Simulation summary

At the GGA-PBEsol level, the band of the symmetric Hf-C stretch of CH bonded to two C and Hf (mixed with the skeletal bend at N bonded to two C and Hf; skeletal bend at HfH bonded to five C, N and O; 2 modes per cell) at the reacting site after the step O-Hf(C5H5)(NMe2)2* → O-HfH(C5H5)(NMe2)* + MeN=CH2 (earlier: HfCp(NMe2)3 binds at O-H and loses NMe2 as HNMe2) on hydroxylated α-cristobalite SiO2(101) (single silanols, 4.9 OH/nm²) (slab model with a cell area of 1.6 nm²) (remark: the product may have lower forms) shows an avg. bond length (stretching bonds) of 2.455 Å.
According to rev-vdW-DF2, the band of the Si-H stretch of SiH bonded to three Si (2 modes per cell) at the reacting site after the step SiH2Cl2(g) → SiH2Cl* + Cl* (at two bonded surface atoms (bare Ge and bare Ge)) on otherwise hydrogen-covered silicon (110) face (slab model with a cell area of 1.3 nm²) (remark: the product may have lower forms) has an avg. bond length (stretching bonds) of 1.502 Å.